DFT results

Compound, System, Theory, Remark, E_f (q = +1) [eV], E_f (q = 0) [eV], E_f (q = -1) [eV]
interstitial H near the interface of pseudomorphic Si on Si0.75Ge0.25(001), "2.7 Å into the Si0.75Ge0.25 from interface 1, bonded to 2 Si at charge +1, bonded to 1 Si at charge -1, Fermi level at the VBM of Si0.75Ge0.25, against H2 molecules", HSE06 hybrid DFT, one site in one model; not checked against measurements, 1.02, 1.74, 2.17